Hf$_{3}$Ta$_{2}$S$_{6}$Se$_{4}$ (space group Cm)
functional: rev-vdW-DF2
formation energy: -1.33 eV per atom

VWTaC3 (space group P3m1), Cr substituting for V, 1 in 4
functional: PET-OMat-S (machine-learned potential)
substitution energy: 1.31 eV

PbBi$_{3}$Fe$_{3}$TiO$_{12}$ (space group P1), neutral vacancy on the Bi sublattice ($\mathrm{V_{Bi}}$) (site 2 of 3), 40-atom simulation cell, with respect to the elemental phases
functional: DFT-r2SCAN
remark: not the ground state; doubtful: two programs disagree under PBEsol
formation energy: 4.51 eV

YZnPS (space group R-3m)
functional: rVV10
elastic constant C13: 25.39 GPa
elastic constant C33: 45.08 GPa
elastic constant C44: 14.30 GPa
Poisson's ratio (Hill average): 0.282